Computed values

| Formula | Case | Theory | Remark | ²⁷Al quadrupolar coupling constant [MHz] | Asymmetry of the EFG tensor | N↑ − N↓ in the atom's Voronoi cell [electrons] | Local s-channel spin population (PAW-sphere projection) [electrons] | N$_{p}$↑ − N$_{p}$↓ in the atom's PAW sphere [electrons] |
|---|---|---|---|---|---|---|---|---|
| α-aluminum oxide | Ga$_{\mathrm{Al}}$-H$_{\mathrm{i}}$ associate, charge 0, spin 1/2, about C3 symmetry, nucleus: Al with 6 O at 1.85 to 1.98 Å, 3.67 Å from the atom with the most spin, mean of 3 alike, the higher in isotropic coupling's size of 2 such | hybrid DFT (HSE06) | this charge is never the stable one | 2.21 | 0.36 | 0.002 | 0.001 | 0.001 |